Formula, Case, Functional, Remark, Result
hexafluoroacetylacetone (enol) adsorbed on a free monolayer of WS2, "adsorbed as the whole molecule, 0.72 per square nanometre", r²SCAN+rVV10, -, deformation energy of the surface 0.00 eV; deformation energy of the adsorbate 0.02 eV; interaction energy of the deformed adsorbate and surface -0.60 eV; nonlocal dispersion term of the adsorption energy -0.46 eV
the reaction Mo((CH3)3CN)2Cl2* → Mo((CH3)3CN)Cl2* + (CH3)3CN* on Mo(110) precovered with 11.4 H per nm², 1.75 nm² cell, rev-vdW-DF2, this method missed its lab check on clean surfaces' barriers, "activation barrier from the adsorbed reactant 0.59 eV; energy of the transition state relative to the gas-phase reactant -3.65 eV; energy of the transition state less that on the clean surface, both relative to the gas 1.45 eV"
"Si(111), with one H on each top Si atom", "Ta atom (bonded to 5 F and H) of intact adsorbed TaF5, coverage 0.87 per nm²", r²SCAN ΔSCF on r²SCAN+rVV10 geometries, not checked against measurements; less sure for a transition metal in a compound, initial-state part of the Ta 4f7/2 shift (relative to Ta bonded to 5 F in gaseous TaF5) -0.71 eV
"chlorine-on-oxygen substitutional defect in InGaZnO4 (amorphous, low density, 5.24 g/cm³)", -, HSE06 (relaxed in HSE06), a learned potential made the glass; not checked against measurements, "standard deviation over sites of the reaction energy of filling the O vacancy (from ½Cl2, charge +2 when empty and +1 when filled, Fermi level at the conduction band minimum) 0.44 eV"